Simulation summary

With rev-vdW-DF2//r²SCAN+rVV10, we obtain for the reaction O-Co(C5H5)* + NH3 → O-Co(NH2)* + CpH (co-reactant's ligand exchange; following O-H* + CoCp2 → O-Co(C5H5)* + CpH; the grafted Co is bonded to one O and one OH of the surface) on α-cristobalite SiO2(101) with 4.9 single Si-OH groups per nm² (periodic surface cell, 1.63 nm²) (remark: r2SCAN+rVV10 missed its lab check on barriers; a spin crossing wasn't calculated; its electronic state is in doubt; the reference surface isn't in its lowest form) a transition-state energy (relative to the separated reactants) of 0.27 eV.